According to r²SCAN+rVV10, the (010) face of magnesium cadmium oxide (MgCd2O3) (Cc, monoclinic) (5.2 Å film) has a conduction band minimum below the vacuum level of 4.05 eV.
At the DFT-PBEsol level, the (110) surface of In2NAs (Pmc21) (13.5 Å film) shows a conduction band minimum below the vacuum level of 4.66 eV.